When cubic InSb(110) contacted by α-Pt2Si(112) is calculated with r2SCAN+rVV10 with HSE06 band edges (remark: this method failed a lab check: a barrier's change between two metals on one substrate), the n-type Schottky barrier is -0.27 eV and the p-type Schottky barrier is 0.36 eV.

We ran r2SCAN+rVV10 with HSE06 band edges on monolayer GeSe on PtTe (remark: this method failed a lab check: a barrier's change between two contacts, against spectra) and found that its n-type Schottky barrier is 1.424 eV and its p-type Schottky barrier is 0.446 eV.

We ran r2SCAN+rVV10 with HSE06 band edges on the Pd(001)/SnO(001) (litharge structure) interface and found that its n-type Schottky barrier is 0.15 eV.

We ran r2SCAN with HSE06 band edges on VRh on Ge(001) (remark: this method failed its lab check) and found that its n-type Schottky barrier is 0.57 eV and its p-type Schottky barrier is 0.09 eV.

When NiSi2 deposited on AlN(0001) is calculated with r2SCAN with HSE06 band edges (remark: this method failed its lab check), the n-type Schottky barrier is 2.05 eV and the p-type Schottky barrier is 3.55 eV.

We ran r2SCAN+rVV10 with HSE06 band edges on ε-ZnO2H2(010) contacted by α2-Ti3Al(0001) (remark: this method failed a lab check: a barrier's change between two metals on one substrate) and found that its n-type Schottky barrier is 0.77 eV and its p-type Schottky barrier is 4.16 eV.

We ran r2SCAN+rVV10 with HSE06 band edges on the Ir(111)/LiTaO3(10−10) (lithium niobate structure) interface and found that its n-type Schottky barrier is 1.82 eV.

We ran r2SCAN+rVV10 with HSE06 band edges on tetragonal TeO2(101) contacted by bcc Ta(100) (remark: this method failed a lab check: a barrier's change between two metals on one substrate) and found that its n-type Schottky barrier is 1.74 eV and its p-type Schottky barrier is 2.38 eV.